compound  space group  case  method  mean surface energy [J/m²]  mean tensile surface stress averaged over directions [N/m]
ZnAuAg2Mg2Sc2(001) surface  P-4m2  outermost layer AgZn, subsurface ScMg and, on the other side, outermost layer ScMg, subsurface AgAu  r2SCAN  1.36  1.2
indium monoantimonide(311) surface  -  outermost layer In, subsurface Sb and, on the other side, outermost layer Sb, subsurface In  r2SCAN+rVV10  0.64  0.4
mawsonite (SnFe2Cu6S8)  -  (111)-oriented surface, outermost layer Cu2FeSnS4, subsurface Cu4FeS4 and, on the other side, outermost layer Cu4FeS4, subsurface Cu2FeSnS4  r2SCAN  0.62  0.3
CdMgSeS(10-14) surface  R3m  outermost layer Cd, subsurface Se and, on the other side, outermost layer Mg, subsurface S  r2SCAN+rVV10  0.78  0.7